1. ordered Sr<sub>0.5</sub>Ca<sub>0.5</sub>O [P-6m2]: DFT (PBE) harmonic mean of the directional hole effective masses 0.828 m0, modulus of rigidity (Hill average) 45.56 GPa, Young's modulus (Voigt–Reuss–Hill average) 116.5 GPa, elastic modulus C<sub>11</sub> 159.7 GPa, elastic modulus C<sub>12</sub> 66.46 GPa
2. InGaS2 [P-6m2], at 0.5 GPa: PBE+D3(BJ) (remark: doubtful) average high-frequency dielectric constant 6.953